Simulation summary

r²SCAN+rVV10 gives the reaction Al-O + H2 → Al-H + H-O of one molecule with one Al-O bond in amorphous LaAlO3 (at one 1.78 Å bond picked for a low transition state, with the attacked Al bonded to 4 O, and the leaving O to 3 Al and 1 La at angles of 91°, 92° and 175° to the bond, with the molecule beside it, before it reacts) (remark: a learned potential made the glass) a Bader atomic charge Q of the attacked aluminum centre of 2.47 e, a Bader charge on the leaving O atom of -1.64 e, a Bader charge of the molecule-derived attacking H of 0.03 e and an AIM charge on the hydrogen atom being transferred of -0.05 e.